{"compound": "diamond cubic Si", "space_group": "Fd-3m", "method": "DFT (r2SCAN)", "E_form [eV per atom]": 0.00}
{"compound": "Ga15SbN16", "space_group": "P3m1", "method": "HSE06 with spin-orbit coupling", "calculated bandgap energy [eV]": 1.67}
{"compound": "iron silicide (FeSi31)", "space_group": "I-43m, #217", "system": "(211) surface plane, no spin", "method": "DFT (r2SCAN)", "γ_surf [J/m²]": 1.43}
{"compound": "Heusler Cu2ZrAl", "space_group": "Fm-3m, #225", "method": "r2SCAN+rVV10", "net spin moment [Bohr magnetons per atom]": 0.00}